Tl2Pb2Ge2O7 in P-3m1 by r²SCAN → mean electron effective mass 0.49 electron masses